Computed values

Calculations on cobalt monoaluminide [R-3m] (ferromagnetic (11-20) sheets with alternating magnetization) with GGA-PBE (remark: doubtful: it includes the strain energy of another functional's geometry) yield an energy relative to the ferromagnetically initialized state of 23.68 meV per Co atom.